Simulation summary

We ran r2SCAN meta-GGA on a (1 1 0) slab of Mn₂Al (space group I4/mmm, No. 139) (film 9.7 angstroms in thickness) and found that its E_vac − E_F is 4.88 eV.
We ran r2SCAN meta-GGA on the (100) surface of YZn2Ga2 (space group I4/mmm) (10.1 Å film) and found that its E_vac − E_F is 4.17 eV.
When a (0 0 1) slab of CaCo₄As₂ (space group P4₂/mnm, No. 136) (film 9.0 angstroms in thickness) is calculated with DFT (PBEsol), the E_vac − E_F is 4.04 eV.
We ran r²SCAN+SOC on the (101) surface of Nb5AlSn2 (space group I4/mcm) (11.6 Å film) and found that its E_vac − E_F is 4.09 eV.
When a (1 0 1) slab of ordered Mg₀.₂Zn₀.₈Pt (space group P4/mmm, No. 123) (film 8.5 angstroms in thickness) is calculated with r²SCAN+SOC, the E_vac − E_F is 4.30 eV.
We ran DFT (PBEsol) on a (1 1 0) slab of Sc₂Ag₃Ga₂ (space group Cmmm, No. 65) (film 12.0 angstroms in thickness) (remark: doubtful: the differences between the cells may be largely numerical noise or rounding) and found that its E_vac − E_F is 3.95 eV.
When the (11-20) surface of La2GaAl2Ge (space group P-6m2) (4.3 Å film) is calculated with r2SCAN meta-GGA, the E_vac − E_F is 3.57 eV.
When a (0001) slab of MnFe₂Ni₂ (space group R-3m, No. 166) (film 4.0 angstroms in thickness) is calculated with BEEF-vdW, the E_vac − E_F is 4.02 eV.
When a (100) surface slab of Sr₂ZnPAs (thickness: approx. 14 Å, indexing: ordered cell, substitution: Sb for outermost P) is calculated with EV93, the E_vac − E_F is 2.87 eV.
We ran DFT (PBEsol) on the (10-10) surface of HgBi2 (space group P-3m1) (7.8 Å film) (remark: doubtful) and found that its E_vac − E_F is 4.03 eV.
We ran DFT-LDA on the (101) surface of Y8Al (space group I4/mmm) (8.7 Å film) and found that its E_vac − E_F is 3.19 eV.
When a (100) surface slab of Nb₄SiBi₂ (thickness: approx. 10 Å, indexing: ordered cell, substitution: Ti for outermost Nb) is calculated with HSE06 hybrid DFT, the E_vac − E_F is 4.34 eV.
We ran r2SCAN meta-GGA on a (0 0 1) slab of Co₄PtNi₈ (space group C2/m, No. 12) (film 10.2 angstroms in thickness) and found that its E_vac − E_F is 4.11 eV.
When a (1 0 0) slab of MgAg₂Cu (space group I4/mmm, No. 139) (film 4.0 angstroms in thickness) is calculated with DFT (PBEsol) (remark: doubtful), the E_vac − E_F is 3.97 eV.
When a (1 1 0) slab of Pt₅Zn (space group P4/mmm, No. 123) (film 9.7 angstroms in thickness) is calculated with optB88-vdW, the E_vac − E_F is 5.77 eV.
When a (11-20) slab of Y₂CuAl₃ (space group P3m1, No. 156) (film 4.4 angstroms in thickness) is calculated with BEEF-vdW, the E_vac − E_F is 3.73 eV.
When a sheet of Zr2WTiTe8 (space group C2/m) (1 layer) is calculated with MS-B86bl, the E_vac − E_F is 4.64 eV.
We ran DFT-LDA on a (0 1 0) slab of Ag₂Al (space group P2₁/m, No. 11) (film 6.0 angstroms in thickness) and found that its E_vac − E_F is 4.44 eV.
We ran DFT (PBEsol) on the (11-20) surface of V4N2PAs (space group P-6m2) (6.0 Å film) and found that its E_vac − E_F is 4.40 eV.
We ran DFT (PBEsol) on a (0 0 1) slab of AuCu₃Al₂ (space group I4₁/amd, No. 141) (film 11.5 angstroms in thickness) and found that its E_vac − E_F is 4.61 eV.
We ran HSE06 hybrid DFT on substitutional Ta on the Mo site (site 3 of 3) in a sheet of ordered W₀.₄Mo₀.₆Se₂ (11.1% Ta doping) (remark: doubtful) and found that its E_vac − E_F is 5.67 eV.
When a (10-10) slab of Zr₆ZnSb₂ (space group P-62m, No. 189) (film 19.8 angstroms in thickness) is calculated with r2SCAN meta-GGA, the E_vac − E_F is 3.65 eV.
We ran DFT-LDA on a (10-10) surface slab of Y₃Ni₂CuAl₃ (thickness: approx. 12 Å, indexing: ordered cell, substitution: La for outermost Y) and found that its E_vac − E_F is 2.77 eV.
We ran HSE06 hybrid DFT on the (0001) surface of Mg4In3 (space group P63/m) (5.3 Å film) and found that its E_vac − E_F is 3.89 eV.
We ran DFT (PBEsol) on a (100) surface slab of BaAgSb (around 7 Å in thickness, indices relative to the ordered structure's axes) and found that its E_vac − E_F is 3.30 eV.
We ran HISS on a (110) surface slab of Cu₈Sb (about 11 Å thick, with silver in place of the outermost copper) and found that its E_vac − E_F is 4.63 eV.
We ran HSE06 hybrid DFT on a (10-10) slab of ZrNiGa (space group P-62m, No. 189) (film 11.8 angstroms in thickness) and found that its E_vac − E_F is 3.83 eV.
We ran HSE06 hybrid DFT on the (001) surface of BaMgAg (space group Pnma) (4.5 Å film) and found that its E_vac − E_F is 2.17 eV.
When a (1 0 0) slab of Pt₂Cu (space group Cmcm, No. 63) (film 7.5 angstroms in thickness) is calculated with DFT (PBEsol), the E_vac − E_F is 5.35 eV.
When a (1 1 0) slab of Pt₅Cu (space group P4/mmm, No. 123) (film 3.9 angstroms in thickness) is calculated with vdW-DF3-opt2, the E_vac − E_F is 5.90 eV.
We ran r2SCAN meta-GGA on the (100) surface of LaAuN (space group P4/nmm) (3.6 Å film) and found that its E_vac − E_F is 2.09 eV.
We ran mBEEF on a (0 1 0) slab of TiCoNi₄Al₄ (space group Cm, No. 8) (film 8.1 angstroms in thickness) and found that its E_vac − E_F is 4.84 eV.